According to vdW-DF2, HCOOH adsorbed on bare W(110) (coverage 0.88 per nm², intact) has a shortest C_ads–W_surf bond distance of 2.24 angstrom.